clean (100)-oriented TiN surface, C atom (bonded to H and 2 N) of intact adsorbed imidazole, adsorbate coverage of 0.86 per nm² | r2SCAN ΔSCF on r2SCAN+rVV10 geometries (remark: its lab check passed, but had no case like this; the hole is probably overscreened in this small cell) | C 1s BE (vs. EF, one-point calibration to experiment): 286.74 eV
P42/nmc-phase ZrO2 whose cation sites are 3.12% Ba and whose O sites are 1.56% vacant, the vacancies compensating the dopant, epitaxial constraint: polar phase (001), biaxial strain -3%, orientation of lowest energy for this phase, 1 SQS, Zr31BaO63 | LDA (remark: not checked against measurements) | pseudocubic short-axis length: 4.867 Å | middle pseudocubic lattice parameter: 5.075 Å | largest of the three pseudocubic cell lengths: 5.184 Å
isolated neutral Zn–Mo diatomic system, lowest-energy state found, with respect to the isolated atoms | scalar-relativistic MP2 (remark: not checked against measurements) | interaction energy at a separation of 0.7 Å: 581.3 eV | interaction energy at a separation of 0.8 Å: 340.0 eV | interaction energy at a separation of 0.9 Å: 209.3 eV | interaction energy at a separation of 1 Å: 133.0 eV | interaction energy at a separation of 1.1 Å: 85.73 eV | interaction energy at a separation of 1.2 Å: 55.89 eV
bare Cu(111) slab, reaction HfCp(NMe2)3 → Hf(C5H5)(NMe2)2* + NMe2* (HfCp(NMe2)3 = (cyclopentadienyl)tris(dimethylamido)hafnium) at a full inhibitor layer of diethyl sulfide (bound by Et2S → C4H9S* + ½ H2; 2.7 per nm²), less one molecule per cell,, surface cell area 1.48 nm² | r2SCAN+rVV10 (remark: an unconfirmed saddle; the inhibitors move aside, over an unknown barrier) | TS bond length of the reacting Hf–N pair: 3.07 Å | TS bond length of the reacting Hf–Cu pair: 2.99 Å | TS bond length of the reacting N–Cu pair: 1.98 Å
Ge_Pt in Pt(111) (site depth 4.6 Å) | RPBE on rescaled rev-vdW-DF2 geometries (remark: the same calculation in rev-vdW-DF2 missed its lab check on pure metals) | formation energy of substitutional Ge on the Pt site (referenced to the elemental solids): -0.84 eV
zinc(II) selenide in No. 216, substitutional In solute on the Zn site at a coherent (111) twin boundary, rotational twin, defect charge q = +1 | r2SCAN (remark: not checked against measurements) | dopant segregation energy at the site closest to the fault plane, taken from the side of the polar fault with the lower dopant energy, negative values meaning segregation is favored: -0.007 eV | minimum segregation energy over sites near the planar fault, for the side of the polar fault on which the defect has the lower energy, negative if bound to the fault: -0.008 eV
gas-phase reaction ZrBr(NMe2)3 → Zr(NMe2)3 + Br | r2SCAN-D4//PBE0-D3(BJ) (remark: not checked against measurements) | ΔH_diss(298 K) of the bond: 461.7 kJ mol⁻¹
silicon, oxygen–tellurium defect pair (O_i–Te_Si), defect charge +2, near-Cs geometry, strictly C1 | RPBE at r2SCAN's lattice | mean bond length d_O–Si from the defect O to its 2 nearest Si atoms (64-atom host supercell, 1×1×1 k-mesh): 1.636 Å
amorphous silicon nitride with 20 at.% incorporated H (SiN:H, simulated as Si44N62H26), reaction Si-N + H2 → Si-H + H-N of one molecule with one Si-N bond, single reaction site picked for a low TS: breaking bond 1.88 Å, first shell of attacked Si 4 N, first shell of leaving N 3 Si, angles to the bond at leaving atom 119° and 129° | transition-state theory on r2SCAN+rVV10 (remark: not checked against measurements; the glass is a bond-switching model; may be several orders of magnitude too high; no tunnelling or back reaction) | log10 of the first-order rate constant in s⁻¹ at 25 °C for a molecule adjacent to the bond: -6.0
low-density amorphous InGaZnO4 (5.24 g/cm³), H atom (neighbours Ga at 1.70 Å (which has 3 O), Ga at 1.78 Å (3 O); nearest O at 2.74 and 2.77 Å) at an O vacancy holding one H (charge +1; as H on metal; the missing O was bonded to 2 Ga and 2 Zn; nearest metals Ga at 1.8 Å, Ga at 1.9 Å, Zn at 2.6 Å, Zn at 3.3 Å and Zn at 3.6 Å) | LAK on r2SCAN geometries (remark: such values missed their lab check, which had only other elements; a learned potential made the glass) | ²H C_Q: 0.077 MHz | quadrupolar asymmetry: 0.15
CH adsorbed on (112)-oriented, Si-terminated tetragonal MoSi2 after predeposition of 7.3 Si atoms per nm², supercell area of 1.24 nm² | rev-vdW-DF2 (remark: the search may have missed a lower arrangement of the layer) | shortest C–Si bond length between adsorbate and surface: 1.84 Å | C–H bond length in the adsorbate: 1.10 Å
the reaction SiHF3* → SiHF2* + F* on Mo(110) | RPBE//rev-vdW-DF2 (remark: not checked against measurements) | reaction energy E_rxn, non-interacting separate adsorbates: -0.90 eV
gaseous GeCl3(NiPr2), name: trichloro(diisopropylamino)germane | ωB97X-D3(BJ) | q_Hirshfeld(Ge): 0.45 e | minimum Hirshfeld charge on a single Cl atom: -0.15 e | most positive Hirshfeld charge on a single Cl atom: -0.13 e | Hirshfeld charge on the diisopropylamido ligand: -0.05 e
a-SiCN:H (39 at.% H, Si36N22C28H54), one CO2 molecule, energetically preferred site in one glass model, centered 2.51 Å from the nearest atom of the unperturbed network, closest approach O–H at 2.20 Å, guest at rest | r2SCAN+rVV10 (remark: the glass is a bond-switching model; for the intact gas, which may also react with the glass) | 7th highest harmonic normal-mode frequency of the gas species with the glass network fixed: 60 cm-1 | 8th highest harmonic normal-mode frequency of the gas species with the glass network fixed: 50 cm-1 | 9th highest harmonic normal-mode frequency of the gas species with the glass network fixed: 50 cm-1
a-SiO2 (4.1 OH/nm²), bis(ethylcyclopentadienyl)ruthenium adsorbed on a full inhibitor layer of 1,3-dimethylimidazol-2-ylidene (bound by IMe + H* → C5H9N2*; 0.7 per nm²), surface cell area 1.45 nm² | r2SCAN+rVV10 (remark: one patch of a glass that a learned potential made; the slab has a lower form) | shortest ruthenium–hydrogen distance, from the molecule to the surface: 2.48 Å | z-position of the precursor Ru relative to the top heavy atom of the undisturbed layer: 1.2 Å | net charge of the adsorbed molecule by Bader charge analysis: 0.07 e
4H-SiC in P63mc, interstitial C next to interstitial C, 4H polytype, charge +1, spin 1/2, about Cs symmetry, nucleus: Si with 5 C at 1.78 to 2.06 Å and 2 Si at 2.64 Å, 1.78 Å from the atom with the most spin | DD-PBE0 on HSE06 geometries | atomic spin population (Voronoi partitioning): 0.064 electrons